Calculated properties

compound & system & functional & remark & result & lab value \\
\hline
Ni dissolved in Ir at 850 K & - & r2SCAN & - & ΔG$_{seg}$ at grain boundaries -0.227 eV; ΔE$_{seg}$ (deepest site) -0.307 eV; solute-induced volume change ΔV per solute atom -2.894 Å3 & - \\
monolayer h-BN on V(100) & - & r2SCAN+rVV10 & - & ideal work of separation (unrelaxed) 1.559 J/m2; out-of-plane spacing between the 2D layer and the electrode 2.194 angstrom; WF of the contact 3.815 eV; sheet-induced vacuum level shift -0.371 eV & - \\
As replacing Ge or Si at the interface between Si$_{0.75}$Ge$_{0.25}$ and the Si(110) substrate & incorporated dose: 1.19x10^14 at/cm2 & HSE06 & the alloy is an ordered stand-in & ΔE$_{seg}$ (bulk Si → interface) -0.03 eV; interfacial segregation energy relative to bulk Si$_{0.75}$Ge$_{0.25}$ 0.02 eV; partitioning energy (bulk Si$_{0.75}$Ge$_{0.25}$ minus bulk Si) -0.05 eV & - \\
AgInO$_2$(11$\bar{2}$0) (R$\bar{3}$m)/Li$_2$O(111) (Fm$\bar{3}$m) interface & - & r2SCAN+rVV10 with HSE06 band edges & - & hole barrier from AgInO$_2$ into Li$_2$O 0.68 eV; electron barrier from Li$_2$O into AgInO$_2$ -4.37 eV & - \\
Ta2B on AlGaN2(0001) & - & r2SCAN & - & specific interfacial energy 1.55 J/m2 & - \\
ZnS(110) (F$\bar{4}$3m)/CuGaS$_2$(110) (I$\bar{4}$2d) interface & - & HSE06 & - & hole barrier from ZnS into CuGaS$_2$ -0.95 eV & - \\
crystalline Ru3Hf on amorphous ZrO2 & - & r2SCAN & a learned potential made the glass & work function of the metal surface exposed by separating the interface 4.014 eV; work of separation W$_{sep}$ without relaxation 3.401 J/m2 & - \\
La0.5Bi0.5ScO3/Ba0.5Sr0.5TiO3 on Ba0.5Sr0.5TiO3(001) & - & a dielectric-dependent hybrid + SOC & - & hole barrier from La$_{0.5}$Bi$_{0.5}$ScO$_3$ into Ba$_{0.5}$Sr$_{0.5}$TiO$_3$ 0.686 eV; computed band gap E$_g$ of La$_{0.5}$Bi$_{0.5}$ScO$_3$ 3.780 eV; computed band gap E$_g$ of Ba$_{0.5}$Sr$_{0.5}$TiO$_3$ 3.286 eV & - \\
HoMg(110) (Pm$\bar{3}$m)/AlN(11$\bar{2}$0) (P6$_3$mc) interface & - & r2SCAN+rVV10 & this method failed a lab check: work of separation & interfacial work of separation 2.05 J/m2 & - \\
Ge$_{0.28125}$Si$_{0.71875}$/Ge$_{0.53125}$Si$_{0.46875}$ heterojunction on Si(001) & - & HSE06 + SOC & - & electron barrier from Ge0.28125Si0.71875 into Ge0.53125Si0.46875 0.100 eV; hole barrier from Ge0.28125Si0.71875 into Ge0.53125Si0.46875 -0.257 eV; computed band gap E$_g$ of Ge0.28125Si0.71875 0.915 eV; computed band gap E$_g$ of Ge0.53125Si0.46875 0.758 eV & - \\
MnSi/Si(111) & - & r2SCAN & - & specific interfacial energy 1.18 J/m2 & - \\
LaRu2 on AlGaN2(0001) & - & r2SCAN & - & specific interfacial energy 0.59 J/m2 & - \\
RhO2 on c-BN(001) & - & r2SCAN & - & specific interfacial energy -2.29 J/m2 & - \\
ScSb(100) (Fm$\bar{3}$m)/LaCuOSe(102) (P4/nmm) interface & - & r2SCAN+rVV10 & - & shortest nearest-neighbor distance across the interface 2.01 angstrom; interfacial dipole shift 0.83 eV & - \\
Pm-3m FeCo(110) on Fm-3m CaF2(110) & - & r2SCAN+rVV10 & - & shortest nearest-neighbor distance across the interface 2.28 angstrom; interfacial dipole shift 2.54 eV & - \\
HfO$_2$(100) (P4$_2$/nmc) (distorted by relaxation)/monolayer InSe interface & - & r2SCAN+rVV10 & this method missed its lab check & film material's bulk k-value (static, out-of-plane) 89.9; bulk electronic dielectric constant of the film material normal to the interface 4.92 & - \\
Fdd2 Y3Ge5(001) on P21/m HfTe3(001) & - & r2SCAN+rVV10 & - & interfacial work of separation 0.58 J/m2; shortest nearest-neighbor distance across the interface 3.18 angstrom; CPD -0.61 eV & - \\
Fm-3m Rh2P(100) on P21/c Ba2Bi2O5(100) & - & r2SCAN+rVV10 & this method failed a lab check: work of separation & interfacial work of separation 1.43 J/m2 & - \\
FeAl$_6$(001) (Cmcm)/MoTe$_2$(0001) (P6$_3$/mmc) & - & r2SCAN+rVV10 with HSE06 band edges & this method failed a lab check: a barrier's change between two metals on one substrate & n-type Schottky barrier 0.30 eV; p-type Schottky barrier 0.90 eV & - \\
YSi$_2$(001) (I4$_1$/amd)/NaErS$_2$(10$\bar{1}$4) (R$\bar{3}$m) interface & - & r2SCAN+rVV10 & this method failed a lab check: work of separation & interfacial work of separation 0.69 J/m2 & - \\
Al(111) on wurtzite-type AlN(10$\bar{1}$0) & - & r2SCAN+rVV10 with HSE06 band edges & - & n-type Schottky barrier 2.28 eV & Al on AlN: Schottky barrier for electrons = 1.76 eV (film) \\
1L-Sb$_2$Te$_3$/1L-GeI$_2$ & - & r2SCAN+rVV10 & - & interface binding energy 11.90 meV/Å^2; d$_{interlayer}$ 3.717 angstrom; dipole-induced potential step at the interface 0.064 eV & - \\
Au(111) on rock salt-type CaO(001) & - & r2SCAN+rVV10 & this method failed a lab check: a work of adhesion's change between two substrates & interfacial work of separation 0.87 J/m2; work of adhesion W$_{ad}$ (at most 2γ_metal) 0.87 J/m2; wetting angle 107 deg & - \\
LiNbO$_2$(0001) (P6$_3$/mmc)/Al$_4$C$_3$(0001) (R$\bar{3}$m) interface & - & r2SCAN+rVV10 with HSE06 band edges & - & hole barrier from LiNbO$_2$ into Al$_4$C$_3$ 2.02 eV; electron barrier from Al$_4$C$_3$ into LiNbO$_2$ 2.23 eV & - \\